{"compound": "gas-phase dissociative ionization e⁻ + Ge(OMe)3 → Ge(OMe)2 + OCH3⁺ (rearranged) + 2 e⁻", "method": "PBE0-D3(BJ)//ωB97X-D3(BJ)", "remark": "not checked against measurements", "thermochemical threshold energy at 0 K [eV]": 8.80}
{"compound": "gaseous NbMe5", "system": "name: pentamethylniobium", "method": "r2SCAN-D4//ωB97X-D3(BJ)", "remark": "not checked against measurements", "vertical ionization energy [eV]": 8.56, "adiabatic ionization energy [eV]": 7.60, "vertical electron affinity [eV]": 0.41, "adiabatic electron affinity [eV]": 0.75, "anion vertical detachment energy [eV]": 0.97}
{"compound": "OH⁻ attack on a SiF₃-OSi(OSiH₃)₃ cluster representing SiO₂ with Si–O bond rupture in aqueous medium", "system": "plus 3 explicit H2O, etchant conc. 1 M, proceeding associatively", "method": "ωB97M-V/SMD//B3LYP-D4", "remark": "this method missed its lab check", "Gibbs energy barrier at 25 °C (largest rise from the reactants or any minimum reached first) [kJ/mol]": 69.3, "log10 of the Eyring rate per bond in s⁻¹ (25 °C, 1 mol/L of etchant)": 0.7}
{"compound": "gaseous GeMe(NH2)", "system": "name: amido(methyl)germanium", "method": "PBE0-D3(BJ)//ωB97X-D3(BJ)", "remark": "not checked against measurements; more diffuse functions might bind the anion more; the ion is at best metastable", "adiabatic electron affinity [eV]": 0.02, "anion vertical detachment energy [eV]": 0.27}
{"compound": "amorphous InGaZnO4 of low density (4.75 g/cm³)", "system": "O atom (bonded to 1 Ga and 2 Zn; 3.82 Å from the defect) at interstitial H (charge -1; as a hydroxyl; nearest metals Ga at 2.3 Å, Zn at 2.4 Å, In at 2.6 Å, Zn at 2.9 Å and In at 3.0 Å)", "method": "LAK on r2SCAN geometries", "remark": "such values missed their lab check; a learned potential made the glass; metals trap two of the electrons, and in HSE06 such forms are almost never as stable as charge +1", "quadrupole coupling C_Q of ¹⁷O [MHz]": 4.41}
{"compound": "Ag", "space_group": "Fm-3m", "system": "F on Ag's site", "method": "PBEsol + defect scattering theory", "residual resistivity in the dilute limit [μΩ cm per at.%]": 4.74}
{"compound": "low quartz (silica)", "system": "B substituting for Si, net charge -1 e", "method": "r2SCAN", "remark": "such values missed their lab check; the frozen core may make Si's shifts 10 to 20% too large", "initial-state Si 2p binding-energy shift from the perfect crystal (mean over 4 atoms 2.9 Å from the defect's centre) [eV]": -1.17}
{"compound": "CH3C(CH)NCHCHN adsorbed on Al/Ni-terminated NiAl(110)", "method": "optB88-vdW//rev-vdW-DF2", "remark": "the same calculation in rev-vdW-DF2 missed its lab check", "formation energy (against CH4(g), NH3(g) and H2(g)) [eV]": 5.47}
{"compound": "B in place of one Ti atom 3.8 Å below the Si/Ti-terminated Ti5Si3(0001) surface", "system": "B relaxes off the site", "method": "rev-vdW-DF2", "height of B above the clean surface's top atoms [Å]": -3.83, "displacement of B from the lattice site [Å]": 0.93, "distance from B to the nearest Si [Å]": 2.09, "distance from B to the nearest Ti [Å]": 2.33, "Bader charge of B [e]": -1.19, "largest displacement of a host atom [Å]": 0.28}
{"compound": "monolayer of MoS2", "system": "one impact of a neutral 25 eV He atom, incident along the normal, on a line that passes 1.44 Å from S at the top and 1.89 Å from S at the top, slab at 0 K, at the moment of the greatest force on the projectile", "method": "r2SCAN+rVV10 on r2SCAN geometries", "remark": "not checked against measurements; one trajectory, not a mean", "potential energy (relative to the slab at rest and the projectile far away) [eV]": 4.96}
{"compound": "cyclo[C(C(C)(CH3))CHCHC(C)CHCH] adsorbed on Ru(10-11)", "method": "RPBE//rev-vdW-DF2", "remark": "the same calculation in rev-vdW-DF2 missed its lab check", "formation energy (against CH4(g) and H2(g)) [eV]": 11.49}
{"compound": "4H-silicon carbide", "system": "Be substituting for Si, most stable configuration of each charge state", "method": "DD-r2SCAN", "remark": "not checked against measurements", "relaxation volume (charge -1, Fermi level at the valence band top) [Å³]": 0.2, "relaxation volume (charge -1, Fermi level at the conduction band bottom) [Å³]": -0.3, "slope of the formation energy with tensile biaxial strain in the (001) plane (charge -1, Fermi level at the valence band top) [meV/%]": 35, "slope of the formation energy with tensile strain under uniaxial stress along [100] (charge -1, Fermi level at the valence band top, minimum over orientations) [meV/%]": 2, "slope of the formation energy with tensile strain under uniaxial stress along [100] (charge -1, Fermi level at the valence band top, maximum over orientations) [meV/%]": 20}